DFT results

| compound | symmetry | method | remark | ΔH_f [eV/atom] |
|---|---|---|---|---|
| Hf6NiGe2 | P-62m | HSE | - | -0.55 |
| PbTe3 | P4/mmm | RPA@r²SCAN | - | -0.13 |
| RbHI2 | I4/mcm | r²SCAN | - | -1.00 |
| ordered Ga0.5Al0.5P | Pmm2 | PET-OMat-S (machine-learned potential) | - | -0.53 |
| Al2CuNi3 | P4/mmm | r²SCAN | - | -0.46 |
| CuAgLaSc | F-43m | r²SCAN | - | -0.14 |
| AlRhMoNb | P4mm | WC | doubtful: it includes the strain energy of another functional's geometry | -0.35 |
| Ca3Hf2ZrN6 | C2/m | r²SCAN | - | -1.80 |
| ordered In1.5Al0.5O3 | R-3 | DFT-LDA | doubtful: it includes the strain energy of another functional's geometry | -2.31 |
| ordered Ba0.5Sr0.25Ca0.25 | Cmm2 | PET-MAD-S 1.6 (machine-learned potential) | - | 0.02 |
| HfTi3CN3 | P4/mmm | HSE | - | -1.60 |
| Ga2Ir | P-62m | GGA-PBEsol | - | -0.38 |